Computed values

formula & symmetry & case & experiment & method & result \\
\hline
BaZn$_2$O$_3$ & Immm & - & - & r²SCAN & STH level depth 1.03 eV; E$_{ST}$(h⁺) 0.096 eV \\
Pd2Si & P-62m & - & formation enthalpy -240.2 kJ/mol & GGA-PBEsol & heat of formation -0.76 eV atom⁻¹ \\
SF$_4$ & P2$_1$2$_1$2$_1$ & - & - & r²SCAN+rVV10 & heat of formation -1.78 eV atom⁻¹ \\
Sb$_4$AsTe$_7$ & P-3m1 & neutral Te vacancy & - & r²SCAN+rVV10 & change in net magnetic moment per vacancy 0.00 μB \\